Calculated properties

Q: What does MACE-MPA-0 (machine-learned potential) give for WV₅N₆ (C2/m)?
A: The shear modulus (VRH average) is 107.3 GPa, the modulus of elasticity (Hill average) is 285.8 GPa, the Poisson's ratio (Voigt–Reuss–Hill average) is 0.331, the vL (polycrystal) is 7.321 km s⁻¹, the vt (polycrystal) is 3.677 km s⁻¹ and the Debye temperature from elastic wave velocities is 587.9 K.

Task: estimate the CHGNet 0.3.0 (machine-learned potential) result for Sr₂MnSnO₆ (P4/mmm) (remark: not the ground state).
Answer: shear modulus (VRH average) 63.33 GPa, modulus of elasticity (Hill average) 162.3 GPa, second-order elastic constant C11 213.9 GPa, second-order elastic constant C12 78.77 GPa, second-order elastic constant C13 76.43 GPa and second-order elastic constant C33 224.0 GPa

Q: What does DFT-PBE give for GaAlNP (Pmm2)?
A: The shear modulus (VRH average) is 64.46 GPa and the modulus of elasticity (Hill average) is 162.2 GPa.

Task: estimate the GFN1-xTB (tight binding) result for C₅Si₇ (Cm).
Answer: shear modulus (VRH average) 46.35 GPa, modulus of elasticity (Hill average) 123.1 GPa, Poisson's ratio (Voigt–Reuss–Hill average) 0.328, vL (polycrystal) 8.304 km s⁻¹, vt (polycrystal) 4.206 km s⁻¹ and Debye temperature from elastic wave velocities 588.7 K

Task: estimate the MACE-MPA-0 (machine-learned potential) result for TiNbN2 (Fd-3m).
Answer: shear modulus (VRH average) 128.3 GPa, modulus of elasticity (Hill average) 335.1 GPa, maximum zone-centre phonon frequency ω_max of the modelled cell 550.0 1/cm, E − E(P4/mmm ordering) -32.18 meV/atom, Poisson's ratio (Voigt–Reuss–Hill average) 0.306 and vL (polycrystal) 8.174 km s⁻¹

Q: What does DFT (LDA) give for In₃BP₂As₂ (Pmm2)?
A: The shear modulus (VRH average) is 29.97 GPa, the modulus of elasticity (Hill average) is 79.18 GPa, the Poisson's ratio (Voigt–Reuss–Hill average) is 0.321, the HV (empirical estimate) is 4.525 GPa, the vL (polycrystal) is 4.619 km s⁻¹ and the vt (polycrystal) is 2.371 km s⁻¹.

Q: What does PET-OMat-S (machine-learned potential) give for PdCoSe₂ (R3̄m)?
A: The shear modulus (VRH average) is 26.46 GPa, the modulus of elasticity (Hill average) is 71.91 GPa, the second-order elastic constant C11 is 89.33 GPa, the second-order elastic constant C12 is 54.97 GPa, the second-order elastic constant C13 is 79.86 GPa and the second-order elastic constant C33 is 274.8 GPa.

Task: estimate the PBE+rVV10L result for CSiO₄ (F4̄3m).
Answer: shear modulus (VRH average) 68.94 GPa, modulus of elasticity (Hill average) 183.3 GPa, second-order elastic constant C11 234.3 GPa, second-order elastic constant C12 152.2 GPa and second-order elastic constant C44 97.57 GPa

Q: What does MACE-MPA-0+D3(BJ) (machine-learned potential) give for PbGeSi₂O₈ (C2)?
A: The shear modulus (VRH average) is 16.73 GPa, the modulus of elasticity (Hill average) is 38.42 GPa, the Poisson's ratio (Voigt–Reuss–Hill average) is 0.148, the vL (polycrystal) is 3.070 km s⁻¹, the vt (polycrystal) is 1.973 km s⁻¹ and the Debye temperature from elastic wave velocities is 261.9 K.

Task: estimate the PET-OMat-S (machine-learned potential) result for NbTi₃Si₄ (Pmmm).
Answer: shear modulus (VRH average) 54.84 GPa and modulus of elasticity (Hill average) 145.3 GPa

Q: What does DFT-PBEsol give for ScGaN₂ (P4/mmm)?
A: The shear modulus (VRH average) is 141.7 GPa, the modulus of elasticity (Hill average) is 346.9 GPa, the second-order elastic constant C11 is 428.3 GPa, the second-order elastic constant C12 is 72.28 GPa, the second-order elastic constant C13 is 134.1 GPa and the second-order elastic constant C33 is 348.3 GPa.

Q: What does GFN1-xTB (tight binding) give for Ga2PAs (P3m1)?
A: The shear modulus (VRH average) is 34.49 GPa, the modulus of elasticity (Hill average) is 87.51 GPa, the second-order elastic constant C11 is 113.6 GPa, the second-order elastic constant C12 is 44.29 GPa, the second-order elastic constant C13 is 29.78 GPa and the second-order elastic constant C33 is 132.9 GPa.

Q: What does GFN1-xTB (tight binding) give for In₆P₅As (P3m1)?
A: The shear modulus (VRH average) is 22.65 GPa, the modulus of elasticity (Hill average) is 60.91 GPa, the second-order elastic constant C11 is 100.0 GPa, the second-order elastic constant C12 is 50.73 GPa, the second-order elastic constant C13 is 44.79 GPa and the second-order elastic constant C33 is 106.6 GPa.

Task: estimate the PBE+D3(BJ) result for InTe (P6₃/mmc) (at the lattice parameters of InSe) (remark: doubtful).
Answer: shear modulus (VRH average) 16.78 GPa, modulus of elasticity (Hill average) 45.91 GPa, second-order elastic constant C11 74.99 GPa, second-order elastic constant C12 48.48 GPa, second-order elastic constant C13 40.35 GPa and second-order elastic constant C33 119.9 GPa

Q: What does PET-OMat-S (machine-learned potential) give for InAl₃PSbAs₂ (Amm2)?
A: The shear modulus (VRH average) is 31.22 GPa and the modulus of elasticity (Hill average) is 79.14 GPa.

Task: estimate the PET-OMAD-S (machine-learned potential) result for Pb₃Si₃N₈ (P6̄).
Answer: shear modulus (VRH average) 62.44 GPa, modulus of elasticity (Hill average) 158.2 GPa, second-order elastic constant C11 198.5 GPa, second-order elastic constant C12 83.40 GPa, second-order elastic constant C13 42.52 GPa and second-order elastic constant C33 288.5 GPa

Task: estimate the PET-OMat-S (machine-learned potential) result for Y₃ScAu₄ (Im3̄m).
Answer: shear modulus (VRH average) 25.96 GPa, modulus of elasticity (Hill average) 70.71 GPa, second-order elastic constant C11 110.2 GPa, second-order elastic constant C12 73.14 GPa and second-order elastic constant C44 32.50 GPa

Q: What does MACE-MPA-0 (machine-learned potential) give for WZrS4 (I-4)?
A: The shear modulus (VRH average) is 3.83 GPa, the modulus of elasticity (Hill average) is 10.83 GPa, the second-order elastic constant C11 is 26.87 GPa, the second-order elastic constant C12 is 15.90 GPa, the second-order elastic constant C13 is 18.31 GPa and the second-order elastic constant C33 is 27.86 GPa.

Task: estimate the DFT-PBEsol result for CsY₂CuS₄ (Cmcm).
Answer: shear modulus (VRH average) 33.76 GPa and modulus of elasticity (Hill average) 85.16 GPa

Q: What does MACE-MPA-0 (machine-learned potential) give for Mn4HgO8 (C2/m) (remark: doubtful)?
A: The shear modulus (VRH average) is 18.18 GPa, the modulus of elasticity (Hill average) is 48.75 GPa, the Poisson's ratio (Voigt–Reuss–Hill average) is 0.341, the vL (polycrystal) is 4.753 km s⁻¹, the vt (polycrystal) is 2.334 km s⁻¹ and the Debye temperature from elastic wave velocities is 282.9 K.

Task: estimate the SevenNet-0 (machine-learned potential) result for Sn₃Se₂Te (P3̄m1).
Answer: shear modulus (VRH average) 18.85 GPa, modulus of elasticity (Hill average) 48.93 GPa, second-order elastic constant C11 64.72 GPa, second-order elastic constant C12 21.05 GPa, second-order elastic constant C13 34.60 GPa and second-order elastic constant C33 53.29 GPa

Task: estimate the SevenNet-0 (machine-learned potential) result for BeZnS2 (R-3m).
Answer: shear modulus (VRH average) 36.76 GPa, modulus of elasticity (Hill average) 95.93 GPa, second-order elastic constant C11 170.3 GPa, second-order elastic constant C12 38.38 GPa, second-order elastic constant C13 34.13 GPa and second-order elastic constant C33 183.8 GPa

Q: What does MACE-MPA-0 (machine-learned potential) give for AuGaS2 (P3m1)?
A: The shear modulus (VRH average) is 10.94 GPa, the modulus of elasticity (Hill average) is 30.91 GPa, the second-order elastic constant C11 is 64.99 GPa, the second-order elastic constant C12 is 45.53 GPa, the second-order elastic constant C13 is 60.48 GPa and the second-order elastic constant C33 is 104.2 GPa.

Q: What does DFT-PBE give for InAlPBi (Pmm2) (remark: doubtful)?
A: The shear modulus (VRH average) is 24.36 GPa, the modulus of elasticity (Hill average) is 62.61 GPa, the Poisson's ratio (Voigt–Reuss–Hill average) is 0.285, the vL (polycrystal) is 3.865 km s⁻¹, the vt (polycrystal) is 2.119 km s⁻¹ and the Debye temperature from elastic wave velocities is 228.4 K.

Task: estimate the MACE-MPA-0 (machine-learned potential) result for InGaAl₃N₅ (R3m).
Answer: shear modulus (VRH average) 91.22 GPa, modulus of elasticity (Hill average) 232.9 GPa, second-order elastic constant C11 320.6 GPa, second-order elastic constant C12 106.7 GPa, second-order elastic constant C13 81.43 GPa and second-order elastic constant C33 385.8 GPa

Task: estimate the PET-MAD-S 1.6+D3(BJ) (machine-learned potential) result for Al₄TeSe₂S (P3m1).
Answer: shear modulus (VRH average) 18.96 GPa, modulus of elasticity (Hill average) 47.32 GPa, second-order elastic constant C11 92.60 GPa, second-order elastic constant C12 24.64 GPa, second-order elastic constant C13 10.94 GPa and second-order elastic constant C33 36.57 GPa

Task: estimate the PET-MAD-S 1.6 (machine-learned potential) result for IrAsS (Pmn2₁).
Answer: shear modulus (VRH average) 93.23 GPa, modulus of elasticity (Hill average) 232.1 GPa, Poisson's ratio (Voigt–Reuss–Hill average) 0.245, vL (polycrystal) 5.317 km s⁻¹, vt (polycrystal) 3.090 km s⁻¹ and Debye temperature from elastic wave velocities 397.3 K

Task: estimate the PET-OMat-S (machine-learned potential) result for VMoC₂ (R3̄m).
Answer: shear modulus (VRH average) 183.6 GPa, modulus of elasticity (Hill average) 454.3 GPa, second-order elastic constant C11 521.5 GPa, second-order elastic constant C12 152.6 GPa, second-order elastic constant C13 185.2 GPa and second-order elastic constant C33 502.6 GPa

Task: estimate the MACE-MPA-0 (machine-learned potential) result for Nb₂RuFe (P4/mmm).
Answer: shear modulus (VRH average) 42.51 GPa, modulus of elasticity (Hill average) 119.2 GPa, second-order elastic constant C11 237.5 GPa, second-order elastic constant C12 181.1 GPa, second-order elastic constant C13 183.3 GPa and second-order elastic constant C33 241.8 GPa

Task: estimate the SevenNet-l3i5 (machine-learned potential) result for SnGe (P63mc).
Answer: shear modulus (VRH average) 16.59 GPa, modulus of elasticity (Hill average) 45.26 GPa, ΔE relative to Pmma -19.80 meV/atom, Poisson's ratio (Voigt–Reuss–Hill average) 0.364, HV (empirical estimate) 2.505 GPa and vL (polycrystal) 3.777 km s⁻¹

Task: estimate the MACE-MPA-0 (machine-learned potential) result for HfMoS3 (P21/m).
Answer: shear modulus (VRH average) 51.57 GPa, modulus of elasticity (Hill average) 129.3 GPa, Poisson's ratio (Voigt–Reuss–Hill average) 0.254, vL (polycrystal) 4.798 km s⁻¹, vt (polycrystal) 2.756 km s⁻¹ and Debye temperature from elastic wave velocities 346.9 K

Q: What does SevenNet-l3i5 (machine-learned potential) give for Sc3AlN4 (Pm)?
A: The shear modulus (VRH average) is 58.12 GPa, the modulus of elasticity (Hill average) is 153.7 GPa, the Poisson's ratio (Voigt–Reuss–Hill average) is 0.323, the vL (polycrystal) is 7.912 km s⁻¹, the vt (polycrystal) is 4.049 km s⁻¹ and the Debye temperature from elastic wave velocities is 577.9 K.